DFT (r2SCAN) run on InGaZnO4 in a low-density amorphous state at 5.53 g/cm³, Ga atom (bonded to 4 O; 3.44 Å from the defect) at interstitial H (charge +1; as a hydroxyl; nearest metals Zn at 2.3 Å, Ga at 2.4 Å, Zn at 2.8 Å, Zn at 2.9 Å and Zn at 3.1 Å) (remark: not checked against measurements; a learned potential made the glass; without the cell's charged background, about 0.2 eV higher per unit of positive charge; with the core hole its sign may differ) finished: Ga 1s BE shift (initial state only) vs. mean Ga BE of the defect-free film = 0.07 eV, initial-state gallium 1s core-electron binding energy minus that of the same atom without the defect = 0.05 eV